Formula, System, Theory, Remark, Result
amorphous Al₀.₉Si₀.₁O₀.₃₄N₀.₈/4H-SiC gate stack, -, DFT-r2SCAN, a learned potential made the glass, dielectric film density 3.029 g cm⁻³; ε∞ of the gate dielectric 3.845
hexagonal perovskite Ta₄Ba₅O₁₅, native O interstitial (Oᵢ), r²SCAN with HSE06 band edges, -, charge-state transition level (+2/+3) referenced to the VBM 0.76 eV